DFT results

[PBE] ferroelectric orthorhombic zirconium dioxide, uniaxial strain ε = +2.25% along [001]: longest center-to-vertex distance in the Zr coordination polyhedron = 2.316 Å, mean transverse normal strain = -0.507 %
[PBEsol] ZrTiSi2 (Pmn21), -2% uniaxial strain along [001]: longest center-to-vertex distance in the Zr coordination polyhedron = 2.904 Å, mean transverse normal strain = 0.472 %